First-principles data

Task: estimate the HSE06@PBE result for a freestanding sheet of In$_6$Se$_5$S (both in-plane lattice constants changed by -2.4%) (remark: doubtful).
Answer: IP 6.7 eV

Task: estimate the PBEsol result for a freestanding sheet of BiSb$_5$Se$_9$ (+2.4% in-plane uniaxial strain perpendicular to the shortest lattice vector, other dimensions fixed).
Answer: IP 5.5 eV

Task: estimate the r²SCAN+rVV10 result for a freestanding sheet of SnSb$_2$S$_2$Te$_2$ (both in-plane lattice constants changed by +0.5%) (remark: doubtful).
Answer: IP 4.6 eV

Task: estimate the HSE06@PBE result for a freestanding sheet of Sn$_3$CaO$_4$ (both in-plane lattice constants changed by +3%) (remark: doubtful).
Answer: IP 5.6 eV

Q: What does PBE give for a freestanding sheet of MoWSe$_4$ (both in-plane lattice constants changed by +0.8%)?
A: The IP is 5.2 eV.

Q: What does r²SCAN give for a sheet of Pb5SnO6 (remark: doubtful)?
A: The IP is 4.3 eV.

Q: What does r²SCAN give for a freestanding sheet of BiI$_3$?
A: The IP is 6.8 eV.

Task: estimate the LDA result for a freestanding sheet of InSbSTe$_2$ (remark: doubtful).
Answer: IP 5.6 eV

Task: estimate the PBE+rVV10L result for a sheet of CdGeI6 (-0.8% biaxial strain in its plane).
Answer: IP 6.0 eV

Task: estimate the HSE06 result for a freestanding sheet of WSe$_2$ (both in-plane lattice constants changed by +2%).
Answer: IP 5.5 eV

Q: What does HSE06@PBE give for a sheet of Mg2H2O3 (+0.75% biaxial strain in its plane)?
A: The IP is 5.1 eV.

Task: estimate the PBE result for a freestanding sheet of GeBi$_2$Se$_2$Te$_2$ (remark: doubtful).
Answer: IP 6.1 eV

Task: estimate the PBE result for a freestanding sheet of ZrAsBr (both in-plane lattice constants changed by +2%) (remark: doubtful).
Answer: IP 6.3 eV

Q: What does PBE give for a sheet of ScGe2SbS5 (+1.5% biaxial strain in its plane) (remark: doubtful)?
A: The IP is 6.5 eV.

Task: estimate the PBEsol result for a freestanding sheet of CrGeTe$_3$.
Answer: IP 4.9 eV

Q: What does PBEsol+D3 give for a sheet of CaMg2I6?
A: The IP is 6.5 eV.